First-principles data

tetragonal Eu1 In2 Si2 [P4mm, no. 99]
functional: PET-OMat-S (machine-learned potential)
E_f: 0.0 eV atom⁻¹